Calculated properties

La₄NiTe₃ [Cmmm]; r2SCAN+rVV10; N(E_F) including spin-orbit coupling: 0.67 per eV per atom